Computed values

r2SCAN predicts that a (010)-oriented M'-gadolinium orthotantalate surface (outermost layer 2 O, subsurface Gd) has an E_SS − E_V (filled surface states) of 0.11 eV and a mean in-plane tensile surface stress of 1.3 N/m.